Calculated properties

We ran r²SCAN on HSE06 geometries on substitutional palladium (Pd_{C}) in cubic diamond (carbon) (charge 0, spin 1, about C3v symmetry, nucleus: C with 4 C at 1.52 to 1.55 Å, 3.87 Å from the atom with the most spin, mean of 3 alike) (remark: in a test radical the isotropic part was over 25% off the all-electron value) and found that its isotropic ¹³C hyperfine coupling constant is 11.2 MHz and its ¹³C anisotropic hyperfine parameter b (A∥ = a + 2b) is 1.26 MHz.

When a chlorine–carbon defect pair (Cl_{C}–C_{Si}) in 4H-silicon carbide in P63mc (4H polytype, charge 0, spin 1/2, on the hexagonal site of C and the quasi-cubic site of Si, about Cs symmetry, nucleus: C with 4 Si at 1.88 to 1.89 Å, 4.4 Å from the atom with the most spin) is calculated with DD-PBE0 on HSE06 geometries, the isotropic ¹³C hyperfine coupling constant is 25.4 MHz, the ¹³C anisotropic hyperfine parameter b (A∥ = a + 2b) is 1.38 MHz and the Voronoi spin population of the atom is 0.016 electrons.